According to DFT (r2SCAN), Ta3Ti5Ra3NaO21 (space group Cmc2_1) has a density of 7.01 g/cm³, an energy above competing phases of 19 meV/atom and a cohesive energy of 6.65 eV/atom.